Simulation summary

HfCoAs [#62], (100) surface, film 9.6 angstroms in thickness / hybrid DFT (HSE06) / density of states within about 0.2 eV of the Fermi level 0.298 states/eV per atom
La2ScGe2, slab cut parallel to the (100) plane, roughly 8 angstroms thick, using the ordered phase's crystallographic axes / MS0 / density of states within about 0.2 eV of the Fermi level 1.043 states/eV per atom
TaMo, slab cut parallel to the (001) plane, around 11 Å thick, {110} surface in the parent cubic setting / DFT-LDA / density of states within about 0.2 eV of the Fermi level 0.763 states/eV per atom
IrRhCo2 [#119] / MGGAC / density of states within about 0.2 eV of the Fermi level 1.023 states/eV per atom / mean Fermi velocity 2.832 10⁵ m/s / spin polarisation near the Fermi level -7.41 % / largest spin moment on one atom 2.131 μB
VRu3Si2 [#123] / DFT (PBEsol) / density of states within about 0.2 eV of the Fermi level 0.562 states/eV per atom / spin polarisation near the Fermi level 0.18 % / shear modulus (Hill average) 124.8 GPa / Young's modulus (Hill average) 325.4 GPa / elastic constant C11 472.5 GPa / elastic constant C12 165.0 GPa
NbPd [#123], (101) surface, film 6.9 angstroms in thickness / DFT (r2SCAN) (remark: doubtful) / density of states within about 0.2 eV of the Fermi level 1.010 states/eV per atom
2H-NbTe2 [P63/mmc] / HISS / density of states within about 0.2 eV of the Fermi level 0.764 states/eV per atom
Mn3Fe3Ni4 [#123] / hybrid DFT (HSE06) / density of states within about 0.2 eV of the Fermi level 0.366 states/eV per atom / spin polarisation near the Fermi level -40.72 % / largest spin moment on one atom 3.740 μB
Ir2Ni [#139], (001) surface, film 10.8 angstroms in thickness / vdW-DF3-opt1 / density of states within about 0.2 eV of the Fermi level 1.623 states/eV per atom
NbVCo2 [#123], (110) surface, film 3.9 angstroms in thickness / DFT (r2SCAN) (remark: doubtful) / density of states within about 0.2 eV of the Fermi level 1.170 states/eV per atom / spin polarisation near the Fermi level -13.35 % / largest spin moment on one atom 0.984 μB
Nb2WMo3 [Cmmm], (010) surface, 13.5 Å film / hybrid DFT (HSE06) (remark: doubtful) / density of states within about 0.2 eV of the Fermi level 0.488 states/eV per atom
Ti5WZn2 [I4/mmm], (100) surface, 6.8 Å film / hybrid DFT (HSE06) / density of states within about 0.2 eV of the Fermi level 0.932 states/eV per atom
Sc3RuAg2 [P4/mmm] / TASK / density of states within about 0.2 eV of the Fermi level 0.563 states/eV per atom
CaMg4Ag2 [#136], (001) surface, film 9.1 angstroms in thickness / DFT (r2SCAN) (remark: doubtful) / density of states within about 0.2 eV of the Fermi level 0.322 states/eV per atom
La3IrSn3Ge2 [#189], (10-10) surface, film 6.6 angstroms in thickness / mBEEF / density of states within about 0.2 eV of the Fermi level 0.551 states/eV per atom
Sc5NiAg4 [P4/mmm], (110) surface, 6.9 Å film / DFT (PBEsol) / density of states within about 0.2 eV of the Fermi level 1.022 states/eV per atom
RhGe4 [#152], (10-10) surface, film 8.9 angstroms in thickness / hybrid DFT (HSE06) / density of states within about 0.2 eV of the Fermi level 0.235 states/eV per atom
Zr2NbIn [P4/mmm], (110) surface, 7.5 Å film / DFT (r2SCAN) / density of states within about 0.2 eV of the Fermi level 1.126 states/eV per atom
CaNiRuGe2 [#119], (100) surface, film 6.0 angstroms in thickness / r2SCAN+rVV10 / density of states within about 0.2 eV of the Fermi level 0.624 states/eV per atom
Ca3PdGa3Ge2 [P-62m] / WC / density of states within about 0.2 eV of the Fermi level 0.321 states/eV per atom
Ir3Sn4 [R-3m], (10-11) surface, 3.6 Å film / rev-vdW-DF2 / density of states within about 0.2 eV of the Fermi level 0.698 states/eV per atom
ReTe2 [Pa-3], (001) surface, 13.1 Å film / DFT (r2SCAN) / density of states within about 0.2 eV of the Fermi level 0.514 states/eV per atom
Pt2SnBi [Pmmn] / MS-PBEl / density of states within about 0.2 eV of the Fermi level 0.431 states/eV per atom
LaZn2GaAl, (100) film, about 10 Å thick ({100} on the underlying tetragonal axes), with Pb for the outermost Al / DFT (PBEsol) / density of states within about 0.2 eV of the Fermi level 0.504 states/eV per atom